First-principles data

| Formula | Case | Theory | Remark | Result |
|---|---|---|---|---|
| hydroxylated monoclinic HfO2(-111), with 2.3 terminal OH and 2.3 bridging OH per nm² | surface O atom (bonded to 2 Hf, and to Sn of the adsorbate; accepting an H bond from O; 0.6 Å below the adsorbate-free surface's top heavy atom) beside intact adsorbed SnCl4, coverage 0.76 per nm² | r2SCAN on r2SCAN+rVV10 geometries | a bond of the surface opens | Bader charge on O in the ground state -1.29 e; Bader charge on O in the core-hole state, including the charge of the hole -0.80 e |
| α-cristobalite SiO2(101) with 4.9 single silanols per nm² | O atom (in C2H6GaO3; bonded to C and O) of the adsorbed product of the step O-GaMe2* + O3 → O-GaMe(OOOMe)* (earlier: GaMe3 binds at O-H and loses Me as CH4), coverage 0.61 per nm² | r2SCAN on r2SCAN+rVV10 geometries | the product may have lower forms | Bader charge on O in the ground state -0.56 e; Bader charge on O in the core-hole state, including the charge of the hole -0.31 e; Bader electrons gained by the adsorbate upon core-hole creation (overestimates the charge transfer) 0.11 |